Calculated properties

formula & space group & case & theory & remark & result \\
\hline
the gas-phase protolysis ZnCl2 + (CH3)3CNH2 → Zn((CH3)3CNH)Cl + HCl & - & - & collision-limit rate theory on ωB97M-V//ωB97X-D3(BJ) & this method missed its lab check on rates; no saddle was found, and the real rate may be far lower & common logarithm of an upper bound on the second-order rate coefficient in cm³ molecule⁻¹ s⁻¹ at 100 °C in the infinite-pressure limit -23.4; common logarithm of an upper bound on the second-order rate coefficient in cm³ molecule⁻¹ s⁻¹ at 200 °C in the infinite-pressure limit -20.4; common logarithm of an upper bound on the second-order rate coefficient in cm³ molecule⁻¹ s⁻¹ at 300 °C in the infinite-pressure limit -18.4; common logarithm of an upper bound on the second-order rate coefficient in cm³ molecule⁻¹ s⁻¹ at 400 °C in the infinite-pressure limit -17.0 \\
adsorbed Al(N(CH$_{3}$)$_{2}$)2Cp on the aluminum-terminated (100) face of NiAl & - & - & detailed balance with unit sticking on rev-vdW-DF2 & this method missed its lab check on binding energies; an adsorbate's ring lies on the surface, and has nearly left its metal & log10 of the desorption rate constant in s⁻¹ at 200 °C -22.8; log10 of the desorption rate constant in s⁻¹ at 300 °C -14.8; log10 of the desorption rate constant in s⁻¹ at 400 °C -9.2 \\
sapphire (alumina) & - & nearest-neighbor $\mathrm{C_{Al}}$–$\mathrm{Mg_{Al}}$ pair, charge +2, spin 1, about C1 symmetry, nucleus: O with 4 Al at 1.88 to 2.05 Å, 4.47 Å from the atom with the most spin & DD-PBE0 on HSE06 geometries & - & a$_{iso}$(¹⁷O) -15.1 MHz; anisotropic part b of the ¹⁷O hyperfine interaction (A∥ = a$_{iso}$ + 2b) -14.0 MHz; ¹⁷O NQCC -1.02 MHz; local spin population from Voronoi analysis 0.159 electrons \\
cubic scandium oxide & No. 206 & $\mathrm{Cl_{i}}$ defect, in the lowest-energy configuration along its migration path & PBEsol & a rival form or path lies close; not checked against measurements & minimum eigenvalue of the elastic dipole tensor P(q = +1), electron chemical potential at the VBM (positive for a defect that expands the host) 13.1 eV; middle principal elastic dipole moment at charge +1, Fermi level at VBM (sign convention: positive expands the crystal) 20.6 eV; elastic dipole tensor, max. principal value (q = +1, E$_{F}$ at VBM, > 0 for expansion) 30.2 eV \\
ZrSiO4 & I41/amd & F on O's site next to a vacancy of Zr, charge 0, spin 1/2, about C1 symmetry, nucleus: O with 1 Si at 1.63 Å and 2 Zr at 2.13 to 2.29 Å, 2.84 Å from the atom with the most spin & HSE06 & this charge is never the stable one & a$_{iso}$(¹⁷O) -4.06 MHz; anisotropic part b of the ¹⁷O hyperfine interaction (A∥ = a$_{iso}$ + 2b) -3.90 MHz; local spin population from Voronoi analysis 0.020 electrons; s-projected spin magnetization within the atom's PAW sphere 0.001 electrons; N$_{p}$↑ − N$_{p}$↓ in the atom's PAW sphere 0.018 electrons \\
Al_Ga + H near the interface of amorphous Al$_{2}$O$_{3}$ on amorphous InGaZnO$_{4}$ & - & distance from interface 2 into the amorphous InGaZnO$_{4}$: 2.6 Å & HSE06 & one site in one model; shallow levels aren't counted & most stable charge state over the full E$_{F}$ range of the a-InGaZnO$_{4}$ bandgap 1 e \\
polar Pca2₁ phase of ZrO$_{2}$ with 6.25 cat.% In and compensating vacancies on 1.56% of O sites & - & ε = +2% (biaxial), (001) film, Zr$_{30}$In$_{2}$O$_{63}$ SQS supercell, uniform P reversal, spacer and polar layers trading places & r²SCAN & not checked against measurements & energy of the polarization-reversed state with respect to the starting state, for a fixed dopant arrangement 4.6 meV per formula unit; spontaneous polarization P$_{s}$ (half the switched charge along c) 39.9 μC/cm² \\
polar Pca2₁ phase of ZrO$_{2}$ with 6.25 cat.% Ca and compensating vacancies on 3.12% of O sites & - & ε = +2% (biaxial), (001) film, Zr$_{30}$Ca$_{2}$O$_{62}$ SQS supercell, uniform P reversal, spacer and polar layers trading places & r2SCAN+rVV10 & not checked against measurements; the polar phase is strongly distorted & ferroelectric switching energy barrier 21.0 meV per formula unit; energy of the polarization-reversed state with respect to the starting state, for a fixed dopant arrangement 19.3 meV per formula unit; spontaneous polarization P$_{s}$ (half the switched charge along c) 34.6 μC/cm² \\